Calculated properties

Within r2SCAN+rVV10, K2PdF4 (I4/mmm) is found to have a ΔH<sub>f</sub> of -2.39 eV/atom.
Within DFT-PBE, yttrium hexaboride (No. 221) is found to have a ΔH<sub>f</sub> of -0.41 eV/atom.
Within DFT-r2SCAN, RhB<sub>3</sub>S<sub>3</sub> (No. 8) is found to have a ΔH<sub>f</sub> of -0.35 eV/atom.
Within DFT-r2SCAN, PaON (P4/nmm) is found to have a ΔH<sub>f</sub> of -3.02 eV/atom.
Within r2SCAN+rVV10, LiBiTeO<sub>6</sub> (No. 149) is found to have a ΔH<sub>f</sub> of -1.21 eV/atom.
Within DFT-r2SCAN, barium pyroarsenate (No. 62) is found to have a ΔH<sub>f</sub> of -2.27 eV/atom.
BaSiAs2 (C2/c) was studied in DFT-r2SCAN, where its ΔH<sub>f</sub> equals -0.76 eV/atom.
Y3CNF2 (R3m) was studied in DFT-HSE06, where its ΔH<sub>f</sub> equals -2.32 eV/atom.
Within r2SCAN+rVV10, TlCuBeSe<sub>2</sub> (No. 67) is found to have a ΔH<sub>f</sub> of -0.53 eV/atom.
potassium plumbite (No. 2) was studied in DFT-r2SCAN, where its ΔH<sub>f</sub> equals -1.41 eV/atom.
Within r2SCAN+rVV10, Na<sub>2</sub>Y<sub>8</sub>Au<sub>9</sub> (No. 139) is found to have a ΔH<sub>f</sub> of -0.79 eV/atom.
CsTl<sub>2</sub>I<sub>3</sub> (No. 71) was studied in r2SCAN+rVV10, where its ΔH<sub>f</sub> equals -1.00 eV/atom.
Within r2SCAN+rVV10, Au<sub>6</sub>In<sub>3</sub>Pb (No. 164) is found to have a ΔH<sub>f</sub> of -0.14 eV/atom.
Within optB86b-vdW, Ga2Al2SeS5 (P2/m) is found to have a ΔH<sub>f</sub> of -0.89 eV/atom.
Within DFT-r2SCAN, Mg<sub>2</sub>PtZn (No. 225) is found to have a ΔH<sub>f</sub> of -0.55 eV/atom.
Experiment gives BiAsO4 (phase not stated) a formation enthalpy of -795.21 kJ/mol (298.15 K). Within DFT-r2SCAN, bismuth(III) arsenate (No. 88) is found to have a ΔH<sub>f</sub> of -1.43 eV/atom.